diamond-structure Ge (Fd-3m) in which In replaces 0.781% of the atoms (N_In = 3.4×10²⁰ cm⁻³), periodically doped with neutral impurities, r2SCAN cell parameters from before doping, excluding SOC, CB edge read at the L point by TASK on r2SCAN geometries (remark: the same calculation in HSE06 missed its lab check; the band edge that is followed isn't the host's outermost in this method) => calculated ΔEg (undoped host, same hole density, jellium background) 0.004 eV
diamond-structure Ge (Fd-3m) in which Sb replaces 0.781% of the atoms (N_Sb = 3.4×10²⁰ cm⁻³), periodically doped with neutral impurities, r2SCAN cell parameters from before doping, excluding SOC, CB edge read at the L point by LAK on r2SCAN geometries (remark: the same calculation in HSE06 missed its lab check) => calculated band gap change of the undoped host at the same electron concentration in a jellium background -0.004 eV
P63mc phase of ZnO incorporating 1.2×10²¹ In atoms per cm³ in place of 2.78% of its Zn atoms, non-SOC calculation, ordered array of neutral impurities, host at its undoped r2SCAN lattice constants by HSE06 on r2SCAN geometries (remark: this method missed its lab check) => calculated band gap change of the undoped host at the same electron concentration in a jellium background -0.136 eV, optical bandgap increase of the undoped host with as many excess electrons in a homogeneous neutralizing background 1.223 eV, optical effective mass of the undoped host with the same number of electrons added in a jellium background 0.437 m₀, unscreened plasma frequency of the undoped host with the same number of electrons in a jellium background 1.93 eV
4H-SiC (P63mc) with P on 2.78% of the C sites (1.3×10²¹ cm⁻³), periodic array of neutral dopants, site beside 4 Si (hexagonal), at the undoped r2SCAN lattice, site symmetry 3m, no spin-orbit coupling by LAK on r2SCAN geometries (remark: the same calculation in HSE06 missed its lab check; another form is close in energy, and other methods may prefer it) => calculated band gap change of the undoped host at the same electron concentration in a jellium background -0.034 eV, optical effective mass of the undoped host with the same number of electrons added in a jellium background 0.454 m₀, unscreened plasma frequency of the undoped host with the same number of electrons in a jellium background 2.02 eV
heavily doped β-Ga₂O₃ (C2/m) in which Cl occupies 1.11% of the O positions (N_Cl = 6.3×10²⁰ cm⁻³), periodic array of neutral dopants, site beside 3 Ga (1 of them tetrahedral), at the undoped r2SCAN lattice, no spin-orbit coupling by LAK on r2SCAN geometries (remark: the same calculation in HSE06 missed its lab check) => calculated band gap change of the undoped host at the same electron concentration in a jellium background -0.003 eV, optical bandgap increase of the undoped host with as many excess electrons in a homogeneous neutralizing background 0.826 eV, optical effective mass of the undoped host with the same number of electrons added in a jellium background 0.393 m₀, unscreened plasma frequency of the undoped host with the same number of electrons in a jellium background 1.49 eV
Si₃Ge in the P-4m2 structure with 1.56% substitution of Ge by P (dopant density 1.9×10²⁰ cm⁻³), ordered-alloy model without spin-orbit coupling, periodic arrangement of neutral dopant atoms, undoped bulk r2SCAN cell dimensions by DFT-r2SCAN (remark: the same calculation in HSE06 missed its lab check) => calculated band gap change of the undoped host at the same electron concentration in a jellium background 0.001 eV
hexagonal GaN (P63mc) in which Ge substitutes for 2.08% of the Ga (dopant concentration 9.2×10²⁰ cm⁻³), non-SOC calculation, ordered array of neutral impurities, host at its undoped r2SCAN lattice constants by HSE06 on r2SCAN geometries (remark: this method missed its lab check) => calculated band gap change of the undoped host at the same electron concentration in a jellium background -0.102 eV, optical bandgap increase of the undoped host with as many excess electrons in a homogeneous neutralizing background 1.250 eV, optical effective mass of the undoped host with the same number of electrons added in a jellium background 0.399 m₀, unscreened plasma frequency of the undoped host with the same number of electrons in a jellium background 1.78 eV
GaAs (F-43m) with Se replacing 3.7% of the As atoms (8.1×10²⁰ cm⁻³), non-SOC calculation, ordered array of neutral impurities, host at its undoped r2SCAN lattice constants by DFT-r2SCAN (remark: the same calculation in HSE06 missed its lab check) => calculated band gap change of the undoped host at the same electron concentration in a jellium background -0.005 eV